molybdenum atom in place of aluminum at the Σ5 [001](210) symmetric tilt grain boundary in L12 Al3Sc, Γ = 1/1.12 atoms/nm² / DFT-PBEsol (remark: not checked against measurements) / lowest segregation energy, referenced to a substitutional site in bulk Al3Sc (negative values favour segregation) -0.79 eV